Formula & Space group & Method & Result \\
\hline
CsCl-type cobalt aluminide & - & r²SCAN & average linear thermal expansion coefficient at room temperature 9.6 ppm/K; average linear CTE (300–1000 K) 10.8 ppm/K; full-QHA average linear expansion coefficient α at room temperature 10.1 ppm/K; average Gruneisen parameter at room temperature 1.56; (∂P/∂T)_V at room temperature 4.9 MPa/K; zero-point lattice expansion ΔV/V 0.69 % of volume \\
Ag$_2$CuSbS$_4$ & #121 & r²SCAN & average linear thermal expansion coefficient at room temperature 8.1 ppm/K; average linear CTE (300–1000 K) 8.9 ppm/K; full-QHA average linear expansion coefficient α at room temperature 8.6 ppm/K; electronic contribution to the CTE 0.1 ppm/K; average Gruneisen parameter at room temperature 0.84; (∂P/∂T)_V at room temperature 1.5 MPa/K \\